We ran r2SCAN on the (11-20) AsSbY2 surface (P63/mmc) (d_slab = 6.2 Å) and found that its valence band maximum below the vacuum level is 4.09 eV.
We ran HSE06 on the (110) AtPZn2 surface (I-42d) (d_slab = 6.3 Å) and found that its calculated E_g is 2.95 eV.
When AgCuIn2S3Te (Cm) is calculated with N12, the energy relative to the composition-weighted average of AgCuIn2S4 and AgCuIn2Te4 in their I-42m forms is 25.17 meV per atom.
When Pt7Ag2 (P-31m) is calculated with PBEsol, the E_f is 0.02 eV/atom.
We ran r²SCAN+D3(BJ)-ATM on the (110) vacancy-ordered double perovskite rubidium hexabromopalladate surface (d_slab = 14.6 Å) and found that its valence band maximum below the vacuum level is 6.70 eV.
When a (101) film of Zr5Ga3 (about 7 Å thick, with In for the outermost Ga) is calculated with HSE12s, the calculated E_g is 0.00 eV.
When the (100) IrTi2 surface (I4/mmm) (d_slab = 6.1 Å) is calculated with r2SCAN, the calculated E_g is 0.00 eV.
We ran PBEsol on calcium on the barium site (Ca_Ba) in BaLaTe2 (R3m) (1-in-7 replacement) and found that its cell parameter a is 4.516 Å, its unit cell dimension c is 24.51 Å, its doped-site bond distance d_avg, averaged over the 6 nearest neighbours is 3.301 Å and its volume change per atom is -1.582 %.